{"compound": "N vacancy with added F near the interface of Al2O3 on GaN(0001)", "system": "1.5 Å into the GaN from interface 1, the Ga face, (0001), of GaN against Al2O3", "method": "HSE06", "remark": "one site in one model; the defect moves or rebonds away from this site; includes a wider rearrangement of the stack; not checked against measurements", "final-minus-initial energy of the passivation reaction, exchanging atoms with molecular F2, at E_F = E_v + E_g/2 of GaN [eV]": -3.05, "passivation reaction energy (negative if exothermic) from HF, releasing 1/2 H2 (Fermi level at mid-gap of GaN) [eV]": -0.14}